Crystal, System, Theory, Remark, Result
amorphous GaZnO_x (Ga/Zn = 5/1), "O atom (bonded to 4 Ga; 3.08 Å from the defect) at an O vacancy holding one H (charge -1; as H on metal; the missing O was bonded to 3 Ga; nearest metals Ga at 1.6 Å, Ga at 1.7 Å, Ga at 2.1 Å, Ga at 3.2 Å and Ga at 3.6 Å)", HSE06 on r2SCAN geometries, "such values missed their lab check; a learned potential made the glass; metals trap two of the electrons; the sign means little, as η is near 1", C_Q(¹⁷O) -2.19 MHz
amorphous InGaO_x (In/Ga = 2/1), "O atom (bonded to 1 In and 2 Ga; 3.55 Å from the defect) at an O vacancy (charge +2; the missing O was bonded to 2 In and 1 Ga; nearest metals Ga at 2.0 Å, In at 2.3 Å, In at 2.5 Å, Ga at 2.7 Å and In at 3.0 Å)", DFT-r2SCAN, such values missed their lab check; a learned potential made the glass, C_Q(¹⁷O) 4.34 MHz; EFG asymmetry parameter η 0.56
amorphous oxide with a metal composition of In:Ga:Zn = 1:4:1, "O atom (of a hydroxyl; neighbours Ga at 1.91 Å (which has 5 O), Ga at 1.95 Å (5 O); H at 0.980 Å; 0.98 Å from the defect) at interstitial H (charge -1; as a hydroxyl; nearest metals Ga at 2.4 Å, Ga at 2.6 Å, Zn at 2.7 Å, Ga at 2.8 Å and In at 3.0 Å)", LAK on r2SCAN geometries, "such values missed their lab check; a learned potential made the glass; it may ionize in a larger cell; metals trap two of the electrons, and in HSE06 such forms are almost never as stable as charge +1", C_Q(¹⁷O) 7.22 MHz; EFG asymmetry parameter η 0.68
amorphous GaZnO_x (Ga/Zn = 1/5), "O atom (bonded to 4 Zn; 2.96 Å from the defect) at interstitial H (charge -1; as H on metal; nearest metals Zn at 1.5 Å, Zn at 2.0 Å, Zn at 2.7 Å, Zn at 2.8 Å and Zn at 3.0 Å)", HSE06 on r2SCAN geometries, "such values missed their lab check; a learned potential made the glass; usually not the lowest form at this charge; the sign means little, as η is near 1", C_Q(¹⁷O) -1.36 MHz
amorphous InGaO_x (In/Ga = 1/2), "O atom (bonded to 3 In and 1 Ga; 3.47 Å from the defect) at interstitial H (charge +1; as a hydroxyl; nearest metals Ga at 2.3 Å, In at 2.7 Å, Ga at 3.1 Å, In at 3.3 Å and Ga at 3.3 Å)", LAK on r2SCAN geometries, such values missed their lab check; a learned potential made the glass, C_Q(¹⁷O) 3.06 MHz
amorphous oxide with a metal composition of In:Ga:Zn = 1:3:6, "O atom (bonded to 2 Ga and 2 Zn; to 1 Ga and 3 Zn without the defect; 3.92 Å from the defect) at an O vacancy (charge +2; the missing O was bonded to 1 Ga and 3 Zn; nearest metals Zn at 2.0 Å, Zn at 2.0 Å, Ga at 2.2 Å, Zn at 2.8 Å and Ga at 3.0 Å)", LAK on r2SCAN geometries, such values missed their lab check; a learned potential made the glass; includes a lasting rearrangement of the glass, C_Q(¹⁷O) 1.87 MHz
amorphous InZnO_x (In/Zn = 5/1), "O atom (bonded to 3 In and 1 Zn; 2.81 Å from the defect) (the lower in coupling of 2 such) at an O vacancy with one H 4.1 Å away (charge +1; as H on metal; the missing O was bonded to 4 In; the metals nearest to the vacant site are In at 2.2 Å, In at 2.3 Å, In at 2.5 Å, In at 2.7 Å and Zn at 2.9 Å)", DFT-r2SCAN, "such values missed their lab check; a learned potential made the glass; the sign means little, as η is near 1", C_Q(¹⁷O) -2.34 MHz; EFG asymmetry parameter η 0.98
amorphous oxide with a metal composition of In:Ga:Zn = 2:3:1, "O atom (bonded to 1 In, 1 Ga and 1 Zn at 1.94 to 2.14 Å), quenched, defect-free, sample ID 4", HSE06 on r2SCAN geometries, such values missed their lab check; a learned potential made the glass, C_Q(¹⁷O) 4.73 MHz
amorphous InGaO_x (In/Ga = 3/1), "O atom (bonded to 3 In; 3.10 Å from the defect) at an O vacancy holding two H (charge 0; as two H on metals; the missing O was bonded to 3 In and 1 Ga; nearest metals In at 2.1 Å, Ga at 2.2 Å, In at 2.3 Å, In at 2.4 Å and In at 3.3 Å)", HSE06 on r2SCAN geometries, such values missed their lab check; a learned potential made the glass, C_Q(¹⁷O) 5.20 MHz
amorphous InZnO_x (In/Zn = 1/2), "O atom (bonded to 4 In; 3.43 Å from the defect) at an O vacancy holding two H (charge 0; as two H on metals; the missing O was bonded to 2 In and 2 Zn; nearest metals Zn at 1.9 Å, In at 2.4 Å, Zn at 2.6 Å, In at 2.8 Å and Zn at 3.0 Å)", HSE06 on r2SCAN geometries, such values missed their lab check; a learned potential made the glass, C_Q(¹⁷O) 2.27 MHz
amorphous InGaO_x (In/Ga = 1/1), "O atom (bonded to 1 In and 2 Ga; 3.29 Å from the defect) at interstitial H (charge -1; as H on metal; nearest metals In at 1.8 Å, Ga at 2.9 Å, Ga at 3.0 Å, Ga at 3.2 Å and Ga at 3.3 Å)", LAK on r2SCAN geometries, "such values missed their lab check; a learned potential made the glass; usually not the lowest form at this charge; the sign means little, as η is near 1", C_Q(¹⁷O) -3.03 MHz
amorphous oxide with a metal composition of In:Ga:Zn = 2:1:3, "O atom (bonded to 4 Zn at 1.91 to 2.07 Å), quenched, defect-free, sample ID 4", DFT-r2SCAN, "such values missed their lab check; a learned potential made the glass; the sign means little, as η is near 1", C_Q(¹⁷O) -1.43 MHz; EFG asymmetry parameter η 0.90
amorphous oxide with a metal composition of In:Ga:Zn = 1:1:2, "O atom (bonded to 1 In and 2 Zn at 1.87 to 2.09 Å), quenched, defect-free, sample ID 8", DFT-r2SCAN, such values missed their lab check; a learned potential made the glass, C_Q(¹⁷O) 4.97 MHz; EFG asymmetry parameter η 0.38
amorphous In-Ga-Zn oxide (In:Ga:Zn = 3:2:1), "O atom (bonded to 2 In and 1 Ga; 3.62 Å from the defect) at an O vacancy holding two H (charge 0; as two H on metals; the missing O was bonded to 2 In, 1 Ga and 1 Zn; nearest metals Zn at 1.7 Å, Ga at 2.0 Å, In at 2.8 Å, In at 2.8 Å and In at 3.2 Å)", HSE06 on r2SCAN geometries, such values missed their lab check; a learned potential made the glass; includes a lasting rearrangement of the glass, C_Q(¹⁷O) 5.50 MHz
amorphous In-Zn oxide (In:Zn = 1:3), "O atom (bonded to 4 Zn at 1.93 to 2.04 Å), defect-free, quenched sample 5", DFT-r2SCAN, such values missed their lab check; a learned potential made the glass, C_Q(¹⁷O) -1.81 MHz; EFG asymmetry parameter η 0.09
amorphous oxide with a metal composition of In:Ga:Zn = 2:1:1, "O atom (bonded to 2 In, 1 Ga and 1 Zn; 3.98 Å from the defect) at interstitial H (charge +1; as a hydroxyl; nearest metals Zn at 2.5 Å, In at 2.6 Å, Zn at 2.7 Å, Ga at 2.9 Å and Zn at 2.9 Å)", DFT-r2SCAN, such values missed their lab check; a learned potential made the glass; includes a lasting rearrangement of the glass, C_Q(¹⁷O) 2.70 MHz; EFG asymmetry parameter η 0.20
amorphous GaZnO_x (Ga/Zn = 1/1), "O atom (bonded to 3 Ga and 1 Zn; 2.87 Å from the defect) at interstitial H (charge +1; as a hydroxyl; nearest metals Zn at 2.2 Å, Zn at 2.5 Å, Ga at 2.7 Å, Zn at 2.7 Å and Ga at 2.8 Å)", HSE06 on r2SCAN geometries, such values missed their lab check; a learned potential made the glass; includes a lasting rearrangement of the glass, C_Q(¹⁷O) 3.74 MHz
amorphous oxide with a metal composition of In:Ga:Zn = 10:1:1, "O atom (bonded to 3 In and 1 Zn; 3.52 Å from the defect) at interstitial H (charge +1; as a hydroxyl; nearest metals Ga at 2.4 Å, In at 2.6 Å, In at 2.8 Å, In at 2.9 Å and Zn at 3.2 Å)", HSE06 on r2SCAN geometries, such values missed their lab check; a learned potential made the glass; includes a lasting rearrangement of the glass, C_Q(¹⁷O) -2.42 MHz
amorphous InZnO_x (In/Zn = 2/1), "O atom (neighbours Zn at 1.92 Å (which has 4 O), In at 2.05 Å (5 O), In at 2.07 Å (6 O); 3.07 Å from the defect) at interstitial H (charge -1; as H on metal; nearest metals In at 1.8 Å, In at 2.0 Å, Zn at 2.9 Å, Zn at 3.1 Å and In at 3.4 Å)", DFT-r2SCAN, such values missed their lab check; a learned potential made the glass; usually not the lowest form at this charge, C_Q(¹⁷O) 4.85 MHz; EFG asymmetry parameter η 0.58
amorphous oxide with a metal composition of In:Ga:Zn = 3:1:2, "O atom (bonded to 3 In and 1 Zn; 3.24 Å from the defect) at interstitial H (charge +1; as a hydroxyl; nearest metals In at 2.4 Å, In at 2.4 Å, Ga at 2.4 Å, Zn at 2.6 Å and Zn at 3.2 Å)", DFT-r2SCAN, such values missed their lab check; a learned potential made the glass, C_Q(¹⁷O) -1.55 MHz; EFG asymmetry parameter η 0.33
amorphous oxide with a metal composition of In:Ga:Zn = 1:2:1, "O atom (bonded to 1 In and 2 Ga; 3.76 Å from the defect) at interstitial H (charge +1; as a hydroxyl; nearest metals Ga at 2.4 Å, Zn at 2.6 Å, Ga at 2.7 Å, Ga at 3.3 Å and In at 3.4 Å)", DFT-r2SCAN, such values missed their lab check; a learned potential made the glass, C_Q(¹⁷O) 6.05 MHz; EFG asymmetry parameter η 0.14
amorphous GaZnO_x (Ga/Zn = 2/1), "O atom (bonded to 2 Ga and 2 Zn; to 1 Ga and 2 Zn without the defect; 2.54 Å from the defect) at interstitial H (charge -1; as H on metal; nearest metals Ga at 1.6 Å, Zn at 2.5 Å, Zn at 3.0 Å, Zn at 3.1 Å and Zn at 3.2 Å)", DFT-r2SCAN, such values missed their lab check; a learned potential made the glass; usually not the lowest form at this charge, C_Q(¹⁷O) -3.48 MHz; EFG asymmetry parameter η 0.13
amorphous InGaO_x (In/Ga = 1/5), "O atom (bonded to 1 In and 2 Ga at 1.82 to 2.18 Å), quenched, defect-free, sample ID 6", DFT-r2SCAN, such values missed their lab check; a learned potential made the glass, C_Q(¹⁷O) 5.39 MHz; EFG asymmetry parameter η 0.40
amorphous In2O3, "O atom (bonded to 3 In; 3.48 Å from the defect) at an O vacancy holding two H (charge 0; as two H on metals; the missing O was bonded to 3 In; nearest metals In at 2.2 Å, In at 2.3 Å, In at 2.4 Å, In at 3.2 Å and In at 3.2 Å)", DFT-r2SCAN, "such values missed their lab check; a learned potential made the glass; the sign means little, as η is near 1", C_Q(¹⁷O) 3.14 MHz; EFG asymmetry parameter η 0.92
a-InGaZnO4, "O atom (bonded to 1 In, 1 Ga and 1 Zn; 3.07 Å from the defect) at an O vacancy with one H 2.7 Å away (charge -1; as H on metal; the missing O was bonded to 1 In and 3 Zn; the metals nearest to the vacant site are In at 1.4 Å, Zn at 2.2 Å, Zn at 2.4 Å, Zn at 3.0 Å and In at 3.2 Å)", LAK on r2SCAN geometries, "such values missed their lab check; a learned potential made the glass; metals trap two of the electrons, and in HSE06 such forms are almost never as stable as charge +1; includes a lasting rearrangement of the glass", C_Q(¹⁷O) 5.69 MHz
a-Ga2O3, "O atom (bonded to 3 Ga; 2.66 Å from the defect) at an O vacancy holding one H (charge +1; as H on metal; the missing O was bonded to 3 Ga; nearest metals Ga at 1.8 Å, Ga at 2.2 Å, Ga at 2.3 Å, Ga at 3.1 Å and Ga at 3.6 Å)", LAK on r2SCAN geometries, such values missed their lab check; a learned potential made the glass, C_Q(¹⁷O) 5.68 MHz
amorphous GaZnO_x (Ga/Zn = 1/2), "O atom (bonded to 3 Zn; 3.07 Å from the defect) at an O vacancy (charge 0; the missing O was bonded to 1 Ga and 3 Zn; nearest metals Zn at 1.7 Å, Zn at 1.8 Å, Zn at 1.9 Å, Ga at 3.0 Å and Zn at 3.2 Å)", LAK on r2SCAN geometries, such values missed their lab check; a learned potential made the glass; includes a lasting rearrangement of the glass, C_Q(¹⁷O) 4.16 MHz